Simulation summary

(310) Cs2F6Xe surface (space group Cmce) | r2SCAN meta-GGA (remark: perhaps lowered by a distortion) | surface energy per unit area: 0.13 J m⁻²